Calculated properties

rev-vdW-DF2//r2SCAN+rVV10 predicts that F2 adsorbed on α-cristobalite SiO2(101) with 2.4 OSiMe3 and 2.4 OH per nm² (coverage 0.61 per nm², intact) (remark: not checked against measurements; one of several forms of this termination; at best metastable, as a reacted form is lower in r2SCAN+rVV10) has an electronic adsorption energy ΔE_ads, exothermic negative of -0.23 eV.
rev-vdW-DF2 gives Al(C2H5)2(EtCp) adsorbed on Al/Ni-terminated NiAl(110) (remark: a bond is so stretched that an adsorbate may be little more than its pieces; some starts fell apart, so it may be short-lived) a ΔZPE_ads of -0.04 eV, a q_Bader(ads) of -0.14 e, a work-function difference between the surface with and without the adsorbate, one adsorbate per 1.64 nm² of -0.59 eV and a highest-frequency harmonic mode of the adsorbate of 3126 cm^-1.
harmonic transition-state theory on RPBE//rev-vdW-DF2 gives the surface reaction H2* + Br* → HBr* + H* on the Si-terminated tetragonal WSi2(112) surface a lg(kf/s⁻¹) at 200 °C, site-normalised, unit coverages of -2.3, a lg(kf/s⁻¹) at 300 °C, site-normalised, unit coverages of -0.4, a lg(kf/s⁻¹) at 400 °C, site-normalised, unit coverages of 1.0 and a common logarithm of the rate constant of the back reaction in s⁻¹ per site, at 300 °C and unit coverages of 9.4.
r2SCAN predicts that a near-interface P–H complex (P on the Si site) in SiO2/Si(001) (3.7 Å from interface 1 on the Si side) (remark: one site in one model; its depth differs with its charge; not checked against measurements) has a binding energy (positive = bound) relative to interstitial H located 7.1 Å into the Si, with the Fermi level at the Si valence band maximum of -0.12 eV.
r2SCAN+rVV10 predicts that acetic acid adsorbed on bare monoclinic HfO2(-111) (coverage 0.76 per nm², intact) (remark: at best metastable, as a reacted form is lower in r2SCAN+rVV10) has a total Bader charge summed over the adsorbate atoms, net of nuclear charge of -0.13 e and a VL shift upon adsorption of -0.33 eV.
HSE06 predicts that FeB-type titanium monoboride (r2SCAN-relaxed structure, b < c < a) has a ballistic conductance per unit area across the (001) plane of 0.529 ×10¹⁵ S/m², a ballistic conductance per unit area across the (100) plane of 0.480 ×10¹⁵ S/m², a ballistic conductance per unit area across the (010) plane of 1.02 ×10¹⁵ S/m², a ballistic conductance per unit area across the (110) plane of 0.939 ×10¹⁵ S/m², a ballistic conductance per unit area across the (101) plane of 0.505 ×10¹⁵ S/m² and a ballistic conductance per unit area across the (011) plane of 0.893 ×10¹⁵ S/m².
r2SCAN gives a Zn atom (with a share of the trapped electrons; neighbours O at 1.99, 2.04 and 2.06 Å; nearest metal Ga at 2.57 Å; 1.63 Å from the defect) at an O vacancy (charge 0; the missing O was bonded to 1 Ga and 2 Zn; nearest metals Ga at 1.5 Å, Zn at 1.6 Å, Zn at 2.0 Å, Ga at 3.1 Å and Zn at 3.6 Å) in amorphous gallium-zinc oxide (1:2 Ga:Zn) (remark: not checked against measurements; a learned potential made the glass; with the core hole its sign may differ) an initial-state Zn 1s core-level binding energy shift relative to the Zn average in the defect-free film of 0.66 eV and an initial-state Zn 1s core-level binding energy shift relative to the same atom in the defect-free structure of 1.06 eV.
RPBE at r2SCAN's lattice gives the silicon-vacancy pair (Si_Hf–V_O) in zircon-type hafnium silicate (charge +2, Cs symmetry, local vibrational mode: the 3rd highest of 5, mostly of atoms other than the defect's Si, in a phonon gap) (remark: its lab check passed, but had no case like this) a harmonic mode frequency ω at a supercell size of 96 sites of 788 cm^-1.
r2SCAN+rVV10 gives a Zn atom (in CH3Zn; bonded to C, and to 3 Ru of the surface) of reacted ZnMe2 (split into CH3Zn (on Ru) and CH3 (on Ru)) on clean Ru(0001) (at a coverage of 0.99/nm²) (remark: other products may be lower) an internuclear distance of the zinc-carbon bond of 1.94 angstrom, a shortest Zn–Ru bond length to the surface of 2.64 angstrom, a distance from Zn to the farthest surface Ru atom bonded to it of 2.69 angstrom and a z coordinate relative to the highest non-hydrogen atom of the slab without adsorbate of 2.2 angstrom.
B2GP-PLYP-D3(BJ)//ωB97X-D3(BJ) predicts that the reaction SnI(g) → Sn(g) + I(g) (remark: not checked against measurements; an atom's spin-orbit lowering may be too small) has a bond cleavage energy at 0 K of 2.83 eV.
PBE0-D3(BJ)/SMD//B3LYP-D4 predicts that the reaction NH2OH + Ge(OH)2(SiH3)2 → Ge(OH)2(ONH2)(SiH3) + SiH4 in aqueous solution (1 M in pure H2O, no dissociation, no explicit solvent waters) (remark: checked against only a few measurements) has a reaction free energy at 25 °C of -18.3 kJ/mol.
r2SCAN+rVV10 gives S/Mo(100) with 10.1 S atoms nm⁻² adsorbed on the originally clean surface (cell area 0.79 nm²) (remark: r2SCAN+rVV10's magnetism here may be an artefact) an initial-state mean Bader charge of the surface molybdenum atoms that go on to bond 4 added S of -0.10 e, an average Bader charge on surface Mo atoms with 4 added S, after surface modification of 0.70 e, a ⟨d(Mo–Mo)⟩ of the intact back bonds before modification for surface Mo bonded to 4 of the added S atoms of 2.713 angstrom and a mean Mo–Mo back-bond length after modification, intact back bonds of surface Mo bonded to 4 added S of 2.923 angstrom.